PBEsol gives the (010) CSi4 surface in C2/m, monoclinic (t_film = 5.2 Å) an E_surf of 1.28 J m-2. r2SCAN predicts that the (010) Ag2PdO2 surface in Immm, orthorhombic (t_film = 9.1 Å) has an E_surf of 0.93 J m-2. PET-OMat-S (machine-learned potential) predicts that the (10-10) ThNiIn surface in P-62m, hexagonal (t_film = 6.3 Å) has an E_surf of 1.24 J m-2. PBE predicts that the (11-20) Au3AgIn surface in P3m1, trigonal (t_film = 9.2 Å) has an E_surf of 0.64 J m-2. SCAN predicts that the (10-11) hcp copper surface (t_film = 7.9 Å) (remark: doubtful: it includes the strain energy of another functional's geometry) has an E_surf of 1.67 J m-2. When Cu (Fm-3m) is measured, the mean surface energy is 1.73 J/m² (at high temperature, zero creep). LDA predicts that the (100) surface of Ge4S3Se5 in C2 (15.3 Å film) (remark: doubtful: it includes the strain energy of another functional's geometry) has an E_surf of 0.38 J m-2. PET-OMat-S (machine-learned potential) gives the (100) surface of CaAg in Cmcm (4.1 Å film) an E_surf of 0.59 J m-2. PBEsol predicts that the (001) ruthenium(IV) oxide surface in P4_2/mnm, tetragonal (t_film = 9.4 Å) (remark: doubtful: it includes the strain energy of another functional's geometry) has an E_surf of 1.89 J m-2.